Calculated properties

Crystal	System	Functional	Remark	Result
AlN	Sc$_{Al}$-Ti$_{Al}$, defect charge of +1	DFT-r2SCAN	such values missed their lab check	N 1s binding energy shift relative to defect-free bulk in the initial-state approximation (single atom 1.2 Å from the defect centre) 0.99 eV; N 1s binding energy shift relative to defect-free bulk in the initial-state approximation (single atom 2.0 Å from the defect centre) 1.22 eV; N 1s ΔBE (initial state, defective minus perfect crystal, 2-atom average at 2.6 Å from the defect center) 0.23 eV; N 1s ΔBE (initial state, defective minus perfect crystal, 2-atom average at 3.0 Å from the defect center) 0.99 eV; N 1s binding energy shift relative to defect-free bulk in the initial-state approximation (single atom 3.4 Å from the defect centre) 0.29 eV; N 1s binding energy shift relative to defect-free bulk in the initial-state approximation (single atom 4.3 Å from the defect centre) 0.74 eV
GaN	B$_{Ga}$-Sn$_{Ga}$, defect charge of +1	DFT-r2SCAN	such values missed their lab check	N 1s binding energy shift relative to defect-free bulk in the initial-state approximation (single atom 1.0 Å from the defect centre) 1.01 eV; initial-state N 1s ΔBE referenced to the defect-free host (1 atom, distance to defect center 2.3 Å, algebraic minimum over 2 nonequivalent sites at that distance) 0.56 eV; initial-state N 1s core-level binding energy shift relative to the pristine crystal for an atom 2.3 Å from the defect center (higher value of 2 inequivalent site types at that distance) 0.62 eV; N 1s ΔBE (initial state, defective minus perfect crystal, 2-atom average at 2.6 Å from the defect center) 0.73 eV; N 1s binding energy shift relative to defect-free bulk in the initial-state approximation (single atom 3.0 Å from the defect centre) 0.54 eV; N 1s binding energy shift relative to defect-free bulk in the initial-state approximation (single atom 3.5 Å from the defect centre) 0.82 eV